DFT results

Task: estimate the DFT-HSE06 result for the (Ca$_{Ga}$ + Va$_{O}$) complex in β-gallia (charge 0, spin 1/2, on the O site with 3 Ga at a mean 1.91 Å and the Ga site with 6 O at a mean 2.00 Å, about C1 symmetry, nucleus: O with 3 Ga at 1.83 to 1.96 Å, 3.26 Å from the atom with the most spin) (remark: this charge is never the stable one).
Answer: PAW-sphere p spin population of the atom 0.009 electrons

Task: estimate the r2SCAN+rVV10 result for Na-Y co-doped h-BN-like ZnO (8.33% Na, 8.33% Y of cation sites), constrained to be planar (stress-free, one quasi-random Zn40Na4Y4O48 cell).
Answer: effective CN of Zn 4.2, mean Zn bond length 2.023 angstrom, effective CN of Na 4.8, mean Na bond length 2.235 angstrom, effective CN of Y 4.8 and mean Y bond length 2.173 angstrom

Task: estimate the DFT-HSE06 result for the Li$_{Ga}$ defect in gallium monophosphide (charge -1, spin 1/2, about C3v symmetry, nucleus: Ga with 4 P at 2.33 to 2.38 Å, 6.01 Å from the atom with the most spin, mean of 3 alike) (remark: rough, as it's sensitive to the k-mesh; the isotropic part lacks core polarization).
Answer: principal value of A(⁶⁹Ga) closest to zero -0.57 MHz, intermediate-magnitude principal value of the ⁶⁹Ga hyperfine tensor -0.69 MHz and principal value of A(⁶⁹Ga) with the greatest magnitude 10.7 MHz

Task: estimate the r2SCAN-D4/SMD//B3LYP-D4 with no outer waters result for Hf(OH)$_{4}$(H$_{2}$O)$_{2}$ + C$_{7}$H$_{5}$NO$_{4}$ = Hf(C$_{7}$H$_{3}$NO$_{4}$)(OH)$_{2}$(H$_{2}$O)$_{2}$ + 2 H$_{2}$O (aqueous) (ligand, in any protonation state: dipicolinate) (remark: not checked against measurements, and ωB97M-V/SMD's mean absolute error on binding constants is 9.3 log units).
Answer: decadic logarithm of K$_{eq}$ at 25 °C 18.4

Task: estimate the r2SCAN+rVV10 result for a surface O atom (bonded to 2 Ti, and to Zn of the adsorbate; level with the adsorbate-free surface's top heavy atom; one of 2 alike) beside the adsorbed product of the step ZnEt2 → ZnEt* + Et* on clean (110) face of TiO$_{2}$ in the rutile structure (coverage 0.87 per nm²) (remark: the product may have lower forms).
Answer: distance from O to its nearest bonded Ti neighbour 1.85 angstrom, longest O–Ti bond 1.93 angstrom and d(O–Zn_ads) 2.16 angstrom

Q: What does PBEsol on r2SCAN geometries give for Ir migration by the vacancy mechanism in TiC (Fm-3m) (on Ti's site, paired with a vacancy of Ti, rich limits set by the pure elements or spontaneous vacancies, ignoring other compounds) (remark: the same calculation in r2SCAN missed its lab check; diffusion in real samples may be far faster)?
A: The diffusion activation energy at the equilibrium vacancy concentration under Ti-rich conditions is 10.83 eV and the diffusion activation energy at the equilibrium vacancy concentration under C-rich conditions is 10.16 eV.

Task: estimate the r2SCAN on r2SCAN+rVV10 geometries result for a free-standing rutile (P42/mnm) TiO$_{2}$(110) slab with 6 cation layers (2×1 cell, bare, doped with 1 Mg for Ti and 1 O vacancy per 38 Å² cell, dopants in the outermost cation layer) (remark: the same calculation in r2SCAN+rVV10 missed its lab check).
Answer: segregation energy relative to the film midplane, with E$_{seg}$ < 0 meaning segregation is favourable -0.381 eV per Mg

Q: What does rev-vdW-DF2 give for an adsorbed O atom on the Ir(111) surface (the most weakly bound atom of an adsorbed layer of 15.5 O atoms/nm² (9 per cell), with the others left on the surface, most stable site) (remark: metastable, as a structure with a displaced host atom lies lower)?
A: The maximum host displacement Δr$_{max}$ due to all O atoms in the cell is 0.08 angstrom and the host deformation energy E$_{def}$ (per cell, all O atoms combined) is 0.21 eV.

Q: What does DD-r2SCAN give for the Te$_{O}$ defect in alpha-aluminium oxide (#167) (net spin 1 μB at charge +3 and 0 μB at charge +2, in a metastable form at charge +2) (remark: one charge is never the lowest (negative U); such values missed their lab check)?
A: The emission FWHM at 0 K for electron capture in charge state +3 is 0.68 eV and the 0 K emission peak width (FWHM) for capture of a VBM hole by the +2 charge state is 0.66 eV.

Task: estimate the PBE0-D3(BJ)/SMD//B3LYP-D4 result for the process H$_{2}$O + Ti(OH)$_{3}$(NHTiF$_{3}$) → Ti(OH)$_{3}$(NH$_{2}$) + TiF$_{3}$(OH) in the aqueous phase (undissociated molecules at 1 mol/L in pure water, no explicit solvent) (remark: checked against only a few measurements).
Answer: free energy of reaction ΔG$_{r}$ (T = 25 °C) -79.9 kJ mol⁻¹

Task: estimate the LAK on r2SCAN geometries result for a Zn atom (bonded to 3 O; to 4 O without the defect; 2.57 Å from the defect) at interstitial H (charge -1; as a hydroxyl; nearest metals Zn at 2.3 Å, Zn at 2.3 Å, Zn at 2.5 Å, Zn at 2.6 Å and Zn at 2.8 Å) in amorphous In-Ga-Zn-O (In:Ga:Zn = 2:1:3) (remark: such values missed their lab check; a learned potential made the glass; metals trap two of the electrons, and in HSE06 such forms are almost never as stable as charge +1; includes a lasting rearrangement of the glass).
Answer: ⁶⁷Zn quadrupolar coupling constant C_Q 15.3 MHz

Task: estimate the r2SCAN+rVV10 result for a BaTiO$_{3}$-based perovskite alloy with 1 Y on the Ba sublattice and 1 Al on the Ti sublattice per 8 formula units (one quasi-random cell, stress-free, space group Cm, pseudocubic axes a ≤ b ≤ c) (remark: not checked against measurements; the cell is polar, so this may be a frozen ferroelectric's response; includes local shifts around the defects).
Answer: ionic polarization calculated from formal charges 21.3 μC/cm²

Q: What does PBE0-D3(BJ)/SMD//B3LYP-D4 give for the aqueous cleavage of the Si-N bond of Si(NH2)F2-N(SiH3)2 (a cluster model of silicon nitride) by H2F3⁻ (3 further explicit waters, etchant at 1 mol/L, associative path) (remark: this method missed its lab check; in ωB97M-V/SMD it lies below a neighboring minimum, so is no barrier from that side)?
A: The ΔG(separated reactants → TS2) at 25 °C with 2 H transfers in TS2 is -3.6 kJ mol⁻¹.

Q: What does PBEsol on r2SCAN geometries give for interstitial zinc diffusion in orthorhombic dinickel silicide (#62) (axes b < a < c) (remark: not checked against measurements)?
A: The migration energy along [010] is 0.89 eV, the barrier to long-range 3D migration is 1.17 eV, the highest saddle-point energy along the Zn diffusion path relative to bulk Zn is 4.70 eV, the true interstitial energy above the ground-state configuration on a host lattice site is 0.60 eV and the activation energy for migration as a true interstitial, with no stop on a host atom's site is 0.60 eV.

Q: What does DD-PBE0 on HSE06 geometries give for the (Al$_{Hf}$ + Y$_{Zr}$) complex in hafnium zirconate (#7) (polar orthorhombic phase, Hf and Zr in alternate (001) planes, charge -1, spin 1/2, about C1 symmetry, nucleus: Al with 6 O at 1.91 to 2.02 Å, part of the defect, 1.93 Å from the atom with the most spin) (remark: this charge is never the stable one)?
A: The e²qQ/h of ²⁷Al is 3.19 MHz and the N↑ − N↓ in the atom's Voronoi cell is -0.008 electrons.

Task: estimate the DFT-PBEsol result for wurtzite GaN with Be on 16.7% of the cation sites and Hf on 16.7% of the cation sites (stress-free, one quasi-random Ga32Be8Hf8N48 cell) (remark: not checked against measurements).
Answer: kt² 9.4 %

Q: What does ωB97M-V//ωB97X-D3(BJ) give for the gas-phase reaction Nb((CH$_{3}$)$_{3}$CN)(N(CH$_{3}$)$_{2}$)3 + BH$_{3}$ ⟶ NbH(BH$_{2}$NC(CH$_{3}$)$_{3}$)(N(CH$_{3}$)$_{2}$)3, an addition (remark: not checked against measurements; a species has a lower, rearranged form)?
A: The ΔH$_{rxn}$ at 298 K is -117.9 kJ mol⁻¹, the reaction Gibbs energy Δ$_{r}$G at 100 °C and 1 bar is -52.8 kJ mol⁻¹, the reaction Gibbs energy Δ$_{r}$G at 200 °C and 1 bar is -35.8 kJ mol⁻¹, the reaction Gibbs energy Δ$_{r}$G at 300 °C and 1 bar is -19.0 kJ mol⁻¹ and the reaction Gibbs energy Δ$_{r}$G at 400 °C and 1 bar is -2.4 kJ mol⁻¹.

Q: What does HSE06-D3(BJ) on r2SCAN+rVV10 geometries give for an antiparallel bilayer of CdI2-type ZnBr2 midway between AbC AcB and AbC BaC stacking (sites lettered from the bottom, anions in capitals) (remark: not checked against measurements; sensitive to the layer spacing, which this method didn't relax)?
A: The total energy minus that of the AbC AcB-stacked structure is 12.83 meV per unit cell.

Task: estimate the r2SCAN+rVV10 result for the etch step (*Si)2SiI2 + HI(g) → (*Si)SiI3 + *SiH (HI breaking the Si-Si back bond; once the site has reacted with 1 HI) on hydrogen-terminated silicon (111) with one Si-H bond per top-layer atom (1.15 nm² cell) (remark: not checked against measurements; other bonds change too).
Answer: reaction energy from separated reactants to product 1.34 eV

Task: estimate the harmonic transition-state theory on RPBE//rev-vdW-DF2 result for the surface reaction Mo(NH$_{3}$)Br(ads) → Mo(HBr)(NH$_{2}$)(ads) on Mo/N-terminated β-Mo$_{2}$N(001) (remark: the path's real top is probably higher; only an estimate, as no saddle converged).
Answer: decadic logarithm of the forward rate coefficient in s⁻¹ at 200 °C -13.5, decadic logarithm of the forward rate coefficient in s⁻¹ at 300 °C -8.7, decadic logarithm of the forward rate coefficient in s⁻¹ at 400 °C -5.3 and log10(k_−1/s⁻¹), reverse step, T = 300 °C 4.8

Q: What does r2SCAN molecular dynamics give for a recoiling N atom in BN (hexagonal BN structure, bonded to 3 B, 192-atom cell at 0 K, at r2SCAN+rVV10's lattice, kicked about 3° off [10-10], 57° from pointing at a bonded neighbour, on a line that passes 0.1 Å from the B atom 2.9 Å ahead)?
A: The maximum PKA displacement at a recoil energy of 11.9 eV is 0.94 angstrom, the maximum PKA displacement at a recoil energy of 14.3 eV is 1.06 angstrom, the maximum PKA displacement at a recoil energy of 17.2 eV is 1.20 angstrom, the maximum PKA displacement at a recoil energy of 20.6 eV is 1.35 angstrom, the maximum PKA displacement at a recoil energy of 24.8 eV is 1.52 angstrom and the maximum PKA displacement at a recoil energy of 29.7 eV is 1.75 angstrom.

Q: What does DFT-r2SCAN give for a Zn atom (bonded to 5 O at 1.97 to 2.24 Å) in indium zinc oxide (amorphous, 5 In per 1 Zn) (defect-free, quenched sample 7) (remark: such values missed their lab check; a learned potential made the glass)?
A: The ⁶⁷Zn quadrupolar coupling constant C_Q is -17.6 MHz and the EFG asymmetry parameter η is 0.61.

Q: What does BEEF-vdW on rev-vdW-DF2 geometries give for an ordered monolayer of the silanetriol C10H7F17O3Si (O-H* + R-Si(OH)3 → O-Si(OH)2R* + H2O, R = 1H,1H,2H,2H-perfluorodecyl) on m-ZrO$_{2}$($\bar{1}$11) (hydroxylated, 4.5 bridging OH per nm²) (2.25 molecules per nm², 1 per cell) (remark: not checked against measurements; the silanes aren't cross-linked; protons moved, so the layer isn't quite the equation's product; includes a rearrangement of the surface)?
A: The reaction energy per molecule relative to the uncoated surface and gas-phase molecules (negative = favorable) is -1.97 eV.

Task: estimate the rev-vdW-DF2//r2SCAN+rVV10 result for the reaction Cl* → Cl(g) (desorption of a radical) at a surface Al atom on otherwise unpassivated AlAs(110) surface (a neighbouring As bears nothing, 1.36 nm² cell) (remark: not checked against measurements).
Answer: energy cost of desorption 3.08 eV